At the LAK on r2SCAN geometries level, an O atom (bonded to 1 In and 2 Zn; 2.53 Å from the defect) at an O vacancy (charge +2; the missing O was bonded to 2 In and 2 Zn; nearest metals Zn at 2.3 Å, In at 2.3 Å, In at 2.3 Å, Zn at 2.8 Å and Zn at 3.2 Å) in amorphous In-Ga-Zn oxide (In:Ga:Zn = 1:1:2) (remark: such values missed their lab check; a learned potential made the glass) shows a NQCC C_Q for ¹⁷O of -3.70 MHz.
According to r2SCAN meta-GGA, an O atom (bonded to 3 In and 1 Zn; 3.01 Å from the defect) at an O vacancy (charge 0; the missing O was bonded to 4 In; nearest metals In at 1.9 Å, In at 2.3 Å, In at 2.5 Å, In at 2.7 Å and Zn at 3.1 Å) in amorphous In-Zn oxide (In:Zn = 5:1) (remark: such values missed their lab check; a learned potential made the glass; it may ionize in a larger cell) has a NQCC C_Q for ¹⁷O of 4.79 MHz and an asymmetry parameter of the nuclear quadrupole interaction of 0.15.
At the LAK on r2SCAN geometries level, an O atom (bonded to 2 Ga and 2 Zn; 3.73 Å from the defect) at an O vacancy with one H 3.7 Å away (charge -1; as H on metal; the missing O was bonded to 1 Ga and 3 Zn; the metals nearest to the vacant site are Ga at 1.3 Å, Ga at 1.7 Å, Zn at 2.3 Å, Zn at 3.3 Å and Zn at 3.4 Å) in amorphous In-Ga-Zn oxide (In:Ga:Zn = 1:3:6) (remark: such values missed their lab check; a learned potential made the glass; metals trap two of the electrons, and in HSE06 such forms are almost never as stable as charge +1) shows a NQCC C_Q for ¹⁷O of 2.98 MHz.
According to LAK on r2SCAN geometries, an O atom (bonded to 1 Ga and 3 Zn; 3.95 Å from the defect) at interstitial H (charge +1; as a hydroxyl; nearest metals Zn at 2.2 Å, Ga at 2.5 Å, Zn at 2.5 Å, Zn at 2.9 Å and Ga at 3.0 Å) in Ga-Zn-O in the amorphous phase (Ga:Zn at. ratio 1:2) (remark: such values missed their lab check; a learned potential made the glass) has a NQCC C_Q for ¹⁷O of -3.46 MHz.
According to HSE06 on r2SCAN geometries, an O atom (bonded to 2 In and 1 Ga at 1.81 to 2.18 Å) in a-In–Ga–Zn–O with cation ratio In:Ga:Zn = 2:3:1 (defect-free, quenched sample 8) (remark: such values missed their lab check; a learned potential made the glass) has a NQCC C_Q for ¹⁷O of 5.76 MHz.
At the HSE06 on r2SCAN geometries level, an O atom (bonded to 3 Ga at 1.85 to 1.89 Å) (the highest in coupling of 4 such) in amorphous Ga-Zn oxide (Ga:Zn = 5:1) (defect-free, quenched sample 8) (remark: such values missed their lab check; a learned potential made the glass) shows a NQCC C_Q for ¹⁷O of 6.06 MHz.
According to HSE06 on r2SCAN geometries, an O atom (bonded to 4 In at 2.07 to 2.26 Å) in In-Zn-O in the amorphous phase (In:Zn at. ratio 1:1) (defect-free, quenched sample 5) (remark: such values missed their lab check; a learned potential made the glass) has a NQCC C_Q for ¹⁷O of -1.61 MHz.
According to HSE06 on r2SCAN geometries, an O atom (bonded to 2 In and 2 Zn; 3.15 Å from the defect) at an O vacancy (charge 0; the missing O was bonded to 1 In and 3 Zn; nearest metals Zn at 1.7 Å, Zn at 1.7 Å, Zn at 1.7 Å, In at 2.5 Å and In at 3.4 Å) in In-Zn-O in the amorphous phase (In:Zn at. ratio 1:5) (remark: such values missed their lab check; a learned potential made the glass) has a NQCC C_Q for ¹⁷O of -2.15 MHz.
According to HSE06 on r2SCAN geometries, an O atom (bonded to 3 Ga; 3.05 Å from the defect) at interstitial H (charge -1; as H on metal; nearest metals Ga at 1.5 Å, Ga at 2.3 Å, Ga at 2.9 Å, Ga at 3.3 Å and In at 3.4 Å) in amorphous In-Ga oxide (In:Ga = 1:5) (remark: such values missed their lab check; a learned potential made the glass; usually not the lowest form at this charge) has a NQCC C_Q for ¹⁷O of 4.67 MHz.
At the HSE06 on r2SCAN geometries level, an O atom (bonded to 3 Ga; 3.14 Å from the defect) at interstitial H (charge +1; as a hydroxyl; nearest metals Ga at 2.3 Å, Ga at 2.4 Å, Zn at 2.5 Å, Zn at 2.6 Å and Ga at 3.1 Å) in a-In–Ga–Zn–O with cation ratio In:Ga:Zn = 1:4:1 (remark: such values missed their lab check; a learned potential made the glass) shows a NQCC C_Q for ¹⁷O of 6.10 MHz.
According to HSE06 on r2SCAN geometries, an O atom (bonded to 4 In at 2.15 to 2.37 Å) in In-Ga-O in the amorphous phase (In:Ga at. ratio 3:1) (defect-free, quenched sample 6) (remark: such values missed their lab check; a learned potential made the glass) has a NQCC C_Q for ¹⁷O of -2.43 MHz.
According to r2SCAN meta-GGA, an O atom (bonded to 1 In, 1 Ga and 2 Zn; to 1 Ga and 2 Zn without the defect; 3.26 Å from the defect) at interstitial H (charge +1; as a hydroxyl; nearest metals Zn at 2.4 Å, Zn at 2.4 Å, Zn at 2.7 Å, In at 2.8 Å and Ga at 2.9 Å) in reduced-density amorphous InGaZnO₄ (ρ = 5.24 g cm⁻³) (remark: such values missed their lab check; a learned potential made the glass; includes a lasting rearrangement of the glass) has a NQCC C_Q for ¹⁷O of 1.62 MHz and an asymmetry parameter of the nuclear quadrupole interaction of 0.40.
According to LAK on r2SCAN geometries, an O atom (bonded to 3 In and 1 Zn; 3.96 Å from the defect) at interstitial H (charge +1; as a hydroxyl; nearest metals In at 2.5 Å, Zn at 2.5 Å, Zn at 2.8 Å, In at 2.9 Å and In at 3.0 Å) in a-In–Ga–Zn–O with cation ratio In:Ga:Zn = 3:2:1 (remark: such values missed their lab check; a learned potential made the glass) has a NQCC C_Q for ¹⁷O of -1.38 MHz.
According to r2SCAN meta-GGA, an O atom (bonded to 2 In, 1 Ga and 1 Zn; 2.82 Å from the defect) at an O vacancy (charge 0; the missing O was bonded to 3 In; nearest metals In at 1.9 Å, In at 2.0 Å, In at 2.6 Å, Ga at 2.7 Å and Ga at 3.2 Å) in a-In–Ga–Zn–O with cation ratio In:Ga:Zn = 2:1:3 (remark: such values missed their lab check; a learned potential made the glass) has a NQCC C_Q for ¹⁷O of 1.52 MHz and an asymmetry parameter of the nuclear quadrupole interaction of 0.60.
At the HSE06 on r2SCAN geometries level, an O atom (bonded to 2 In and 1 Ga; to 2 In and 2 Ga without the defect; 2.48 Å from the defect) at an O vacancy holding two H (charge +2; as one H on metal and a hydroxyl; the missing O was bonded to 2 Ga; nearest metals Ga at 1.8 Å, Ga at 2.0 Å, Ga at 2.7 Å, In at 3.3 Å and In at 3.5 Å) in In-Ga-O in the amorphous phase (In:Ga at. ratio 1:2) (remark: such values missed their lab check; a learned potential made the glass) shows a NQCC C_Q for ¹⁷O of -3.61 MHz.
According to HSE06 on r2SCAN geometries, an O atom (of a hydroxyl; neighbours Ga at 1.83 Å (which has 4 O), In at 2.16 Å (6 O), In at 2.26 Å (7 O); H at 1.110 Å; 1.11 Å from the defect) at interstitial H (charge +1; as a hydroxyl; nearest metals Ga at 2.4 Å, Ga at 2.5 Å, In at 2.6 Å, In at 2.6 Å and In at 2.7 Å) in In-Ga-O in the amorphous phase (In:Ga at. ratio 1:1) (remark: such values missed their lab check; a learned potential made the glass) has a NQCC C_Q for ¹⁷O of -1.94 MHz and an asymmetry parameter of the nuclear quadrupole interaction of 0.58.